Compound; System; Functional; Remark; Result
ZB InP; Pd incorporated on the In sublattice, minimum-energy configuration at every charge state; HSE06; the spin is unsure; "relaxation volume ΔV_rel of the -1 charge state, Fermi energy at the valence band edge -12.5 Å3; trace of the relaxation volume tensor for q = -1, EF at the CBM -26.7 Å3; minimum dE_f/dε over defect orientations for biaxial tensile strain in the (001) plane, q = -1, EF at the VBM 13 meV/%; (dE_f/dε_∥)_max over orientations, (001) biaxial strain, tension positive, q = -1, EF = E_VBM 69 meV/%; minimum ∂E_form/∂ε over orientations, uniaxial tension along [110] with lateral relaxation, charge state -1, Fermi level at Ev -28 meV/%; formation energy change per unit tensile strain under [110] uniaxial stress, highest value over orientations, q = -1, EF at the valence band maximum 41 meV/%"
tetragonal SrTiO3; Ir incorporated on the Ti sublattice, charge 0, spin 1/2, about C1 symmetry, nucleus: O with 1 Ir at 1.96 Å, 1 Ti at 1.99 Å and 2 Sr at 2.67 Å, 1.96 Å from the atom with the most spin; DD-PBE0 on HSE06 geometries; some of the distortion may be the host's own; "isotropic ¹⁷O hyperfine constant A_iso -4.62 MHz; uniaxial hyperfine constant b of the oxygen-17 nucleus (A∥ = a + 2b) -13.8 MHz; nuclear quadrupole coupling constant of ¹⁷O -5.09 MHz; net unpaired spin inside the atomic Voronoi polyhedron 0.087 electrons"